Simulation summary

witherite (BaCO3) (Pnma) was studied in PBE0, where its theoretical min. direct gap equals 7.07 eV, its ρ equals 4.25 g/cm^3 and its formation energy with respect to competing phases equals -400 meV per atom. As measured, BaCO3 (Pnma) has a density of 4.29 g/cm³ (witherite, specific gravity).
TlPdSb2O8 (P-1) was studied in r2SCAN, where its theoretical min. direct gap equals 0.65 eV.
PrLuTe3 (Cmcm) was studied in PBE, where its ρ equals 7.07 g/cm^3 and its formation energy with respect to competing phases equals 10 meV per atom.
CdCr2O5 (C2/c) was studied in PBE, where its volume per atom equals 12.0 Å^3/atom.